When the reaction Co(acac)2(g) + 2 SiH4(g) → CoSi2(s) + 2 CH2CCHCCH(g) + 3 H2(g) + 4 H2O(g) (acac: acetylacetonate) is calculated with rev-vdW-DF2 (remark: this method missed its lab check, putting depositions too far uphill), the electronic reaction energy is 5.55 eV, the reaction free energy with each gas at 1 bar (200 °C) is 0.77 eV, the reaction free energy with each gas at 1 bar (300 °C) is -0.15 eV and the reaction free energy with each gas at 1 bar (400 °C) is -1.08 eV. When gaseous IrCp(NH3) (name: ammine(cyclopentadienyl)iridium) is calculated with binary-encounter-Bethe (BEB) theory on Hartree-Fock orbitals with an ωB97M-V threshold (remark: not checked against measurements; Hartree-Fock's electronic state may differ from DFT's), the electron-impact ionization rate coefficient (Maxwellian electrons, kT = 2 eV) is 3.1e-15 m³/s, the electron-impact ionization rate coefficient (Maxwellian electrons, kT = 3 eV) is 1.3e-14 m³/s, the electron-impact ionization rate coefficient (Maxwellian electrons, kT = 5 eV) is 5.2e-14 m³/s and the electron-impact ionization rate coefficient (Maxwellian electrons, kT = 10 eV) is 2e-13 m³/s. We ran HSE06 ΔSCF on r2SCAN+rVV10 geometries on hydroxylated rutile SnO2(110), with 4.7 terminal OH and 4.7 bridging OH per nm² (remark: its lab check passed, but had no case like this; its calibration, in a metal, may not carry over) and found that its core-level Sn 3d5/2 binding energy (interior line, about 7 Å deep, from the vacuum level, calibrated to one measured line) is 492.29 eV. We ran rev-vdW-DF2 on the band of the skeletal bend at CH bonded to two C and Hf (the lower in wavenumber of 2 such; 2 modes per cell) at the reacting site after the step N-H* + HfCp(NMe2)3 → N-Hf(C5H5)(NMe2)2* + HNMe2 on β-Si3N4(0001) with 6.0 NH2 and 6.0 NH per nm² (1.5 nm² cell) (remark: such values missed their lab check in r2SCAN+rVV10; the product may have lower forms) and found that its harmonic wavenumber (intensity-weighted mean) is 608 cm-1. We ran DD-RSH-CAM on an Y dopant on a Hf site in baddeleyite-type HfO2 (remark: this method missed its lab check) and found that its highest stable charge is 1 e and its lowest stable charge is -1 e. When gaseous NH2OH (name: hydroxylamine) is calculated with ωB97M-V//ωB97X-D3(BJ) (remark: not checked against measurements; the ion is at best metastable), the adiabatic electron affinity (the anion is in loosely held pieces) is -0.16 eV and the anion vertical detachment energy (the anion is in loosely held pieces) is 2.67 eV. We ran PBEsol (partly with r2SCAN force constants) + T-matrix and Boltzmann transport on Sc on In's site in bixbyite In2O3 in Ia-3 (C2-symmetric In site, neutral, 1e20 defects/cm³, 300 K, relaxation-time approximation) (remark: the same calculation in r2SCAN missed its lab check) and found that its phonon frequency (below which 50% of the heat is carried) is 1.5 THz and its phonon mean free path (below which 50% of the heat is carried) is 120 nm. When breaking of the Si–O bond in the SiO2 model compound SiF3-OSi(OH)3 by the HO2⁻ ion (its O–O bond remaining unbroken) under aqueous conditions (3 extra explicit H2O, [etchant] = 1 M, associative pathway) is calculated with ωB97M-V/SMD//B3LYP-D4 (remark: this method missed its lab check; the change with temperature is unreliable), the Gibbs energy barrier at 80 °C (largest rise from the reactants or any minimum reached first, even off the path) is 60.8 kJ/mol and the log10 of the Eyring rate per bond in s⁻¹ (80 °C, 1 mol/L of etchant) is 3.9. We ran ωB97M-V/C-PCM//B3LYP-D4 on the aqueous cleavage of the Si-N bond of Si(OH)3-NHCH3 (a cluster model of SiCN) by acid hydrolysis with H3O⁺ (3 further explicit waters, etchant at 1 mol/L, an alternative to the lowest path found, associative path) (remark: this method missed its lab check; ωB97M-V's Si-N barriers are far below those from measured etch rates) and found that its Gibbs energy barrier at 25 °C (largest rise from the reactants or any minimum reached first) is 44.9 kJ/mol. We ran PBEsol on the band of the symmetric Ti-O stretch of O bonded to three Ti (the highest in wavenumber of 3 such; one mode per cell) on TiN(111), with a full layer of O in the places of the next N (computational cell 0.9 nm² in area) (remark: such values missed their lab check in r2SCAN+rVV10; an idealized termination) and found that its harmonic wavenumber is 596 cm-1. We ran r2SCAN+rVV10//rev-vdW-DF2 on the dissociation of cyclo[C(CH2)CHCHCHCH]* into cyclo[C(CH)CHCHCHCH]* and H* on the Si-terminated PtSi(011) surface (axes b < a < c) (remark: the same calculation in rev-vdW-DF2 missed its lab check) and found that its activation barrier from the adsorbed reactant is 2.15 eV and its energy of the transition state relative to the gas-phase reactant is -1.14 eV. When the reaction Ti(CH3CH(CH2)CH3)(N(CH3)2)2Cl* → Ti(CH3C(CH2)CH3)(N(CH3)2)2Cl* + H* on Al-terminated Al3Ti(110) is calculated with optB88-vdW//rev-vdW-DF2 (remark: this method puts whole depositions too far uphill), the reaction energy (each species adsorbed separately) is 0.33 eV.